Crystal & System & Method & Mean bond length ⟨r⟩ of the stretching bonds [Å] \\
\hline
H/Si(001)-(2×1) (fully covered apart from the reacting sites) & band of the Si-H stretch of SiH2 bonded to two Si (the lower in wavenumber of 2 such; one mode per cell) at the reacting site before the step Cl* + H* → HCl(g) (with both atoms from the first of two neighbouring top atoms that aren't dimerised (SiH-Cl and SiH-H); each site atom also has an outer H), computational cell 2.4 nm² in area & DFT (PBEsol) & 1.508 \\